## a-GaZnO (Ga:Zn = 5:1), O atom (bonded to 2 Ga and 1 Zn at 1.84 to 1.98 Å), quenched structure 7, no defects
r2SCAN with semicore states results
remark: such values missed their lab check; a learned potential made the glass
¹⁷O C_Q: 5.51 MHz

## amorphous In-Ga-Zn oxide (In:Ga:Zn = 2:1:2), O atom (bonded to 2 In, 1 Ga and 1 Zn; 3.35 Å from the defect) at an O vacancy holding two H (charge +2; as one H on metal and a hydroxyl; the missing O was bonded to 3 In and 1 Zn; nearest metals Zn at 1.9 Å, In at 2.1 Å, In at 2.2 Å, Ga at 3.7 Å and In at 3.8 Å)
DFT-r2SCAN results
remark: such values missed their lab check; a learned potential made the glass
¹⁷O C_Q: -3.73 MHz
quadrupolar asymmetry parameter η<sub>Q</sub>: 0.52

## amorphous In-Ga oxide (In:Ga = 1:5), O atom (bonded to 3 Ga; 3.16 Å from the defect) (the lower in coupling of 2 such) at interstitial H (charge -1; as a hydroxyl; nearest metals Ga at 2.3 Å, Ga at 2.8 Å, Ga at 2.8 Å, Ga at 2.8 Å and Ga at 3.2 Å)
HSE06 on r2SCAN geometries results
remark: such values missed their lab check; a learned potential made the glass; the structure isn't a minimum in HSE06; metals trap two of the electrons, and in HSE06 such forms are almost never as stable as charge +1
¹⁷O C_Q: 5.28 MHz

## In-Ga-Zn oxide (amorphous, 1:1:4 metal atomic ratio), O atom (bonded to 1 Ga and 3 Zn at 1.87 to 2.10 Å), quenched structure 5, no defects
r2SCAN with semicore states results
remark: such values missed their lab check; a learned potential made the glass; the sign means little, as η is near 1
¹⁷O C_Q: -1.84 MHz

## a-InZnO (In:Zn = 1:5), O atom (bonded to 4 Zn at 1.89 to 1.98 Å), quenched structure 4, no defects
r2SCAN with semicore states results
remark: such values missed their lab check; a learned potential made the glass
¹⁷O C_Q: -2.19 MHz

## amorphous Ga-Zn oxide (Ga:Zn = 2:1), O atom (bonded to 2 Ga and 1 Zn; 2.60 Å from the defect) at interstitial H (charge -1; as a hydroxyl; nearest metals Zn at 2.4 Å, Ga at 2.4 Å, Ga at 2.4 Å, Zn at 2.5 Å and Ga at 2.6 Å)
HSE06 on r2SCAN geometries results
remark: such values missed their lab check; a learned potential made the glass; metals trap two of the electrons; includes a lasting rearrangement of the glass
¹⁷O C_Q: 5.22 MHz

## In-Ga-Zn oxide (amorphous, 10:1:1 metal atomic ratio), O atom (bonded to 3 In and 1 Zn; 2.80 Å from the defect) at interstitial H (charge -1; as H on metal; nearest metals Ga at 1.6 Å, In at 2.9 Å, In at 3.1 Å, Zn at 3.2 Å and In at 3.3 Å)
HSE06 on r2SCAN geometries results
remark: such values missed their lab check; a learned potential made the glass; the structure isn't a minimum in HSE06; usually not the lowest form at this charge
¹⁷O C_Q: 2.88 MHz

## a-InZnO (In:Zn = 1:2), O atom (bonded to 2 In and 2 Zn; 2.15 Å from the defect) at an O vacancy (charge +2; the missing O was bonded to 1 In and 3 Zn; nearest metals Zn at 2.0 Å, Zn at 2.1 Å, Zn at 2.5 Å, In at 2.8 Å and In at 2.9 Å)
LAK on r2SCAN geometries results
remark: such values missed their lab check; a learned potential made the glass; includes a lasting rearrangement of the glass
¹⁷O C_Q: 2.84 MHz